Calculations on Ca1 O60 Ti24 Zn11 (space group Imm2) with r²SCAN yield a cell volume per atom of 13 Å³ per atom.

Calculations on Ca1 Cd2 O3 (space group P-3m1) with HSE06 yield a theoretical electronic band gap of 2.3 eV.

With r²SCAN+rVV10, we obtain for the (0 0 1) surface of anti-Ruddlesden-Popper Ca4Sb2O (space group I4/mmm) a surface energy σ of 0.6 J m⁻².

With r²SCAN, we obtain for Bi1 Sc6 Te3 (space group P2_1/m) a crystal density of 5.59 g/cm3, an energy above the convex hull of competing phases of 132 meV atom⁻¹, a cohesion energy of 4.21 eV atom⁻¹ and a N(EF) of 0.54 per eV per atom.

Calculations on B1 Fe4 Gd1 (space group P6/mmm) with r²SCAN yield a maximum on-site magnetic moment of 7.35 Bohr magnetons, a net magnetization of 0.20 T, a magnitude of the spin polarization at the Fermi level of 19 % and a min(E_non-FM) − EFM of -89 meV per magnetic atom.

Calculations on Dy1 O1 P1 Zn1 (space group R-3m) with HSE06 (remark: 4f levels left out) yield a theoretical Eg (direct) of 2.03 eV and a theoretical E_gap with SO coupling of 1.94 eV.

Calculations on a neutral Ba vacancy in BaPtCuAl5 (space group Imm2) (Ba-rich) with r²SCAN yield an energy of formation of 3.3 eV.

With r²SCAN, we obtain for Mg2 Ru1 Y3 (space group Cmmm) an enthalpy of formation of -0.2 eV atom⁻¹.